Crystal & Space group & Theory & Result \\
\hline
YHfSb & P4/nmm & r2SCAN+rVV10 & stiffness coefficient c11 131 GPa; stiffness coefficient c12 84.1 GPa; stiffness coefficient c13 60.9 GPa; stiffness coefficient c33 172 GPa; stiffness coefficient c44 49.0 GPa; stiffness coefficient c66 84.0 GPa \\
Mg5VO6 & C2/m & r2SCAN+U & stiffness coefficient c46 -7.2 GPa \\
Ho4Ir7Ge6 & Im-3m & DFT-r2SCAN & stiffness coefficient c11 306 GPa; stiffness coefficient c12 112 GPa; stiffness coefficient c44 115 GPa \\
CeAu2Al2 & P4/nmm & DFT-r2SCAN & stiffness coefficient c11 165 GPa; stiffness coefficient c12 50.4 GPa; stiffness coefficient c13 82.8 GPa; stiffness coefficient c33 146 GPa; stiffness coefficient c44 48.2 GPa; stiffness coefficient c66 29.5 GPa \\
C14H24Ag2F4O4S4 & P-1 & r2SCAN+rVV10 & stiffness coefficient c45 0.8 GPa; stiffness coefficient c46 0.5 GPa; stiffness coefficient c56 2.4 GPa \\
Sc8PdZn2 & C2/m & DFT-r2SCAN & stiffness coefficient c44 49.1 GPa; stiffness coefficient c55 11.7 GPa; stiffness coefficient c66 44.1 GPa; stiffness coefficient c15 -4.8 GPa; stiffness coefficient c25 -0.2 GPa; stiffness coefficient c35 -1.8 GPa \\
ScZrRu & Cmcm & DFT-r2SCAN & stiffness coefficient c11 227 GPa; stiffness coefficient c12 83.8 GPa; stiffness coefficient c13 52.3 GPa; stiffness coefficient c22 187 GPa; stiffness coefficient c23 77.3 GPa; stiffness coefficient c33 179 GPa \\
La3Pd2In3 & P-62m & DFT-r2SCAN & stiffness coefficient c11 91.8 GPa; stiffness coefficient c12 53.0 GPa; stiffness coefficient c13 56.6 GPa; stiffness coefficient c33 83.4 GPa; stiffness coefficient c44 37.3 GPa \\